[SevenNet-0 (machine-learned potential)] epsilon-iron monosilicide (#198), -4.5% uniaxial strain along [111], other dimensions held: elastic strain energy = 20.73 meV/atom, uniaxial tensile stress (negative in compression) = -14.60 GPa